Formula  Symmetry  System  Functional  Remark  Result
SrPdAs  Cmcm  -  HSE06 hybrid DFT  doubtful  density of states within about 0.4 eV of the Fermi level 0.380 states/eV per atom
MgSc3Au2  P4/mmm  (101) surface, 13.0 Å film  DFT-LDA  -  work function 3.9 eV
Cu2GeSe3  Cmc21  (100) surface, 5.8 Å thick film  HSEsol  doubtful: it includes the strain energy of another functional's geometry  surface energy 0.3 J/m²
Pb2Sn3HgS6  P1  neutral Sn vacancy (site 1 of 3), 36-atom cell  SCAN0  doubtful  calculated widest gap near the Fermi level 1.347 eV; calculated gap between filled and empty levels 1.347 eV
L21 NbRu2Al  -  -  PBEsol+SOC  -  density of states within about 0.4 eV of the Fermi level 0.136 states/eV per atom
Sn2PtSe6  P-31m  two-dimensional (2D) nanosheet, 1-layer slab  HSE06 hybrid DFT  -  electron affinity 4.4 eV
brownmillerite-type Ca2Al2O5  -  Al-site Ta (4-fold site), on 1 of 8 sublattice sites  DD-r²SCANH  doubtful  calculated widest gap near the Fermi level 3.922 eV
CaSn3S4  Cmmm  As substituting for S (next to 2 Ca and 4 Sn), 1 in 16  r2SCAN meta-GGA  -  lattice constant b 11.55 Å; lattice constant c 4.093 Å; mean distance from the doped site to its 6 nearest neighbours 2.902 Å
Ba4Mg4Al3Ga  I4mm  -  PET-OMAD-S (machine-learned potential)  -  bulk modulus 24 GPa
Ga3As2Sb  R3  -  HSE06 hybrid DFT  -  calculated widest gap near the Fermi level 0.459 eV; calculated gap between filled and empty levels 0.459 eV
AgMnSe2  P-3m1  (10-10) surface, 13.0 Å thick film  HSE06 hybrid DFT  -  density of states within about 0.2 eV of the Fermi level 0.199 states/eV per atom; spin polarisation near the Fermi level 99.84 %; largest spin moment on one atom 4.327 μB
Pd2Ni  I4/mmm  (100) surface, 6.8 Å film  DFT-LDA  -  work function 5.0 eV
Ag2HgGeS3Se  Cm  Ga substituting for Hg, 1 in 4  r2SCAN meta-GGA  doubtful  substitution energy -0.4 eV
Sc4FeRh3  I4/mmm  -  HISS  -  density of states within about 0.4 eV of the Fermi level 0.295 states/eV per atom
Fe3Co5  P4mm  Co-site Ni (site 1 of 5), on 1 of 20 sublattice sites  r²SCAN+rVV10  doubtful: it includes the strain energy of another functional's geometry  substitution energy 0.3 eV
AuInBi  P63mc  -  r2SCAN meta-GGA  -  formation energy -0.1 eV per atom